DFT results

With TASK, we obtain for RbNaTeCl6 in P312 (-1.2% uniaxial strain along [1-100]) a theoretical minimum direct energy gap of 3.975 eV. With HSE12s, we obtain for the vanadium sulfide V3S2 in No. 139 (under an applied pressure of 1.5 GPa) a theoretical VBM–CBM gap of 0.0 eV. Calculations on the magnesium beryllium zinc telluride MgBeZnTe3 in No. 156 with PBEsol yield a V/N of 28 Å^3/atom. Calculations on the gold indium telluride AuInTe2 in No. 1 with r2SCAN (remark: doubtful) yield an orientationally averaged electronic relative permittivity εr,∞ of 9.882 and a mean long-wavelength refractive index of 3.143. In the lab, AuInTe2 (chalcopyrite, I-42d) shows a refractive index of 3.3 (film, at 650 nm). With MS2, we obtain for δ-AuSn (-0.5% uniaxial deformation along [0001]) a mean density of states in a window of roughly ±0.2 eV centred on EF of 0.322 states/eV per atom, a mean Fermi velocity ⟨vF⟩ of 11.66 10⁵ m/s, a strain energy per atom of 0.193 meV per atom and a uniaxial stress (+ tensile, − compressive) of -0.808 GPa. With LDA, we obtain for Ge5Si3 in Amm2 a V/N of 21 Å^3/atom. Calculations on the Cr-Ir compound CrIr3 in No. 221 with PBEsol+DMFT yield a maximum long-time d-shell magnetic moment in the paramagnetic phase of 1.108 Bohr magnetons, a maximum instantaneous local moment of a d shell of 2.311 Bohr magnetons and a quasiparticle mass enhancement factor m*/mb of 1.803. Calculations on the Sr-Cu-In compound Sr2CuIn3 in No. 8 with HSE06 yield a V/N of 28 Å^3/atom.